Calculations on tetragonal Sc2Ba2P2C (I4/mmm) (constrained to the Ba2Sc2P2O lattice) with vdW-DF3-opt2 yield a density of states within about 0.2 eV of the Fermi energy of 0.292 states/eV per atom.
With BLYP, we obtain for cubic AuCu4Hf (F-43m) a density of states within about 0.2 eV of the Fermi energy of 0.515 states/eV per atom.
Calculations on monoclinic Ga4In2AuAgLa2 (C2) ((001) biaxial strain, ε = +0.8%) with r2SCAN+SOC yield a density of states within about 0.2 eV of the Fermi energy of 0.284 states/eV per atom.
With r2SCAN, we obtain for cubic GaY3N (Pm-3m) (uniaxial [001] strain of +1.6%, laterally clamped) a density of states within about 0.2 eV of the Fermi energy of 0.376 states/eV per atom, a Drude plasma energy ħω_p averaged over directions of 3.216 eV, a free-carrier plasma energy in the ab plane of 3.191 eV, an ωp ∥ c of 3.267 eV, a bulk resistivity × MFP, directional mean of 22.59 10⁻¹⁶ Ω m² and a ρλ perpendicular to the c-axis of 22.93 10⁻¹⁶ Ω m².
With HISS, we obtain for ThSi2-type yttrium disilicide (I4_1/amd) (ε_[100] = -1.5%, uniaxial) a density of states within about 0.2 eV of the Fermi energy of 0.258 states/eV per atom, a strain energy of 1.645 meV atom⁻¹ and a uniaxial stress (tension positive) of -2.019 GPa.
With PBEsol, we obtain for tetragonal Ag2EuSi2 (I4/mmm) a density of states within about 0.2 eV of the Fermi energy of 1.325 states/eV per atom, a spin polarization near the Fermi level of 79.28 % and a largest on-site spin moment of 6.688 μ_B.
With PBEsol, we obtain for tetragonal SnAg2NiTe4 (I-42m) a density of states within about 0.2 eV of the Fermi energy of 0.623 states/eV per atom.
Calculations on RhCu (P4/nmm) with r2SCAN yield a density of states within about 0.2 eV of the Fermi energy of 0.944 states/eV per atom, a mean Fermi velocity ⟨vF⟩ of 3.051 10⁵ m/s, a Drude plasma energy ħω_p averaged over directions of 4.939 eV, a free-carrier plasma energy in the ab plane of 5.104 eV, an ωp ∥ c of 4.590 eV and a bulk resistivity × MFP, directional mean of 8.735 10⁻¹⁶ Ω m².
Calculations on hexagonal zirconium diphosphide (P6/mmm) with rMS-RPBEl yield a density of states within about 0.2 eV of the Fermi energy of 0.581 states/eV per atom and a mean Fermi velocity ⟨vF⟩ of 7.306 10⁵ m/s.
Calculations on inverse Heusler SnRuMn2 (F-43m) ((111) biaxial strain, ε = -1%) with r2SCAN+rVV10 yield a density of states within about 0.2 eV of the Fermi energy of 0.322 states/eV per atom, a mean Fermi velocity ⟨vF⟩ of 4.850 10⁵ m/s, a spin polarization near the Fermi level of 62.86 % and a largest on-site spin moment of 3.970 μ_B.
Calculations on NiIn2 (P4/mmm) with r2SCAN yield a density of states within about 0.2 eV of the Fermi energy of 0.501 states/eV per atom and a mean Fermi velocity ⟨vF⟩ of 7.532 10⁵ m/s.
With HSE12s, we obtain for TiRhNiAl (F-43m) a density of states within about 0.2 eV of the Fermi energy of 0.603 states/eV per atom and a mean Fermi velocity ⟨vF⟩ of 3.937 10⁵ m/s.
Calculations on tetragonal CoV5 (P4/mmm) with r2SCAN+rVV10 yield a density of states within about 0.2 eV of the Fermi energy of 1.038 states/eV per atom.
Calculations on rhombohedral RhPt (R-3m) with BLYP yield a density of states within about 0.2 eV of the Fermi energy of 2.001 states/eV per atom and a mean Fermi velocity ⟨vF⟩ of 3.684 10⁵ m/s.
Calculations on tetragonal ordered CdS0.75Se0.25 (I4/mmm) with PBEsol yield a density of states within about 0.2 eV of the Fermi energy of 0.198 states/eV per atom.
With HSE06, we obtain for monoclinic In2CuPdAu2 (C2) a density of states within about 0.2 eV of the Fermi energy of 0.318 states/eV per atom.